Simulation summary

With r²SCAN+rVV10, we obtain for monoclinic La1 Mo1 S12 Ta3 W2 (space group P21/m, #11) a net magnetic moment of 0.00 μB/atom.
Calculations on tetragonal Al1 Co2 Li1 (space group I4/mmm, #139) with r²SCAN yield a net magnetic moment of 0.63 μB/atom.
With r²SCAN, we obtain for Cu3InGa7AlAs6S6 (space group Pmm2) a net magnetic moment of 0.00 μB/atom.
Calculations on orthorhombic Hg1 In1 P1 Se1 (space group Pmn21, #31) with r²SCAN yield a net magnetic moment of 0.00 μB/atom.
With HSE06+D3, we obtain for rhombohedral Al2 As2 Ca1 Si2 (space group R-3m, #166) a net magnetic moment of 0.00 μB/atom.
Calculations on orthorhombic O16 Os1 Sn4 Ti3 (space group Pmmm, #47) with r²SCAN+rVV10 yield a net magnetic moment of 0.00 μB/atom.
Calculations on trigonal Cs9 S32 Sc20 (space group P-3m1, #164) with r²SCAN+rVV10 yield a net magnetic moment of 0.00 μB/atom.
With r²SCAN, we obtain for SnCl2F2 (space group I41/a) a net magnetic moment of 0.00 μB/atom.
Calculations on cubic O19 Sr4 Ta6 (space group I23, #197) with r²SCAN+rVV10 yield a net magnetic moment of 0.00 μB/atom.
Calculations on rhombohedral Ca3 Mo1 O6 (space group R-3, #148) with r²SCAN yield a net magnetic moment of 0.00 μB/atom.
With r²SCAN+U, we obtain for SrMnO3 (space group Pm-3m) a net magnetic moment of 0.00 μB/atom.
With r²SCAN, we obtain for tetragonal Ba1 Ru3 Sb1 Sc4 (space group P4/nmm, #129) a net magnetic moment of 0.00 μB/atom.
With HSEsol, we obtain for tetragonal Mg3 O12 S2 Se1 (space group I41/amd, #141) a net magnetic moment of 0.00 μB/atom.
Calculations on orthorhombic Cl4 Cs2 Ge1 (space group Fmm2, #42) with r²SCAN+rVV10 yield a net magnetic moment of 0.00 μB/atom.
Calculations on orthorhombic Ag1 Li2 Nd1 O1 S1 Te1 (space group Pmmn, #59) with r²SCAN+rVV10 (remark: 4f moments left out) yield a net magnetic moment of 0.00 μB/atom.
With r²SCAN+rVV10, we obtain for hexagonal O3 Rb1 Sb1 (space group P6322, #182) a net magnetic moment of 0.00 μB/atom.
With r²SCAN, we obtain for AuVO3 (space group Pbcm) a net magnetic moment of 0.00 μB/atom.
With r²SCAN+rVV10, we obtain for Sr6Zn3In2Sn2Se16 (space group I213) a net magnetic moment of 0.00 μB/atom.
Calculations on AsTe2 (space group P-3m1) with optB86b-vdW yield a net magnetic moment of 0.00 μB/atom.
Calculations on monoclinic In6 Se7 (space group P21/m, #11) with r²SCAN+rVV10 yield a net magnetic moment of 0.00 μB/atom.
Calculations on monoclinic Cu1 Li1 O2 (space group C2/m, #12) with HSEsol yield a net magnetic moment of 0.00 μB/atom.
Calculations on monoclinic diarsenic pentoxide (space group C2/c, #15) with r²SCAN yield a net magnetic moment of 0.00 μB/atom.
With HSE06+D3, we obtain for tetragonal Cl4 Ge7 Se12 (space group P-4, #81) a net magnetic moment of 0.00 μB/atom.
With r²SCAN, we obtain for CsSc18As12Te9 (space group P-62m) a net magnetic moment of 0.00 μB/atom.